## melt-quenched amorphous InGaZnO<sub>4</sub> (quench rate 3 K/ps), O atom (bonded to 2 In and 1 Ga at 1.86 to 2.08 Å), melt-quench model no. 7, without defects
r2SCAN with semicore states results
remark: such values missed their lab check; a learned potential made the glass
¹⁷O C_Q: 4.73 MHz